Simulation summary

At the LDA against the same mixture level, orthorhombic TaNbB4 (Pmmm, no. 47) (compare: mixture) shows a ΔE_LDA vs. competing-phase mixture of 4 meV atom⁻¹.
According to LDA against the same mixture, ZrSi2-type TiGe2 (compare: mixture) has a ΔE_LDA vs. competing-phase mixture of -45 meV atom⁻¹.
According to LDA against the same mixture, Sr(N3)2 (Fddd) (compare: mixture) has a ΔE_LDA vs. competing-phase mixture of -76 meV atom⁻¹.
At the LDA against the same mixture level, orthorhombic LaNiAl4 (Cmcm, no. 63) (compare: mixture) shows a ΔE_LDA vs. competing-phase mixture of 6 meV atom⁻¹.
At the LDA against the same mixture level, Ni3CdZn2 (P4/mmm) (compare: mixture) shows a ΔE_LDA vs. competing-phase mixture of 18 meV atom⁻¹.
According to LDA against the same mixture, orthorhombic Mo2BC (Cmcm, no. 63) (compare: mixture) has a ΔE_LDA vs. competing-phase mixture of 51 meV atom⁻¹.
At the LDA against the same mixture level, rhombohedral Dy3BiGe3S12 (R3c, no. 161) (compare: mixture) shows a ΔE_LDA vs. competing-phase mixture of -19 meV atom⁻¹.
According to LDA against the same mixture, trigonal LuAl2Si2 (P-3m1, no. 164) (compare: mixture) has a ΔE_LDA vs. competing-phase mixture of 43 meV atom⁻¹.
At the LDA against the same mixture level, orthorhombic AlGeO(BO3) (Pnma, no. 62) (compare: mixture) shows a ΔE_LDA vs. competing-phase mixture of 10 meV atom⁻¹.
According to LDA against the same mixture, La3YI2O12Cl2 (P21212) (compare: mixture) has a ΔE_LDA vs. competing-phase mixture of 23 meV atom⁻¹.
According to LDA against the same mixture, KNa(NO2)2 (C2/m) (compare: mixture) has a ΔE_LDA vs. competing-phase mixture of 47 meV atom⁻¹.
According to LDA against the same mixture, NiAs-type IrTe (compare: mixture) has a ΔE_LDA vs. competing-phase mixture of 311 meV atom⁻¹.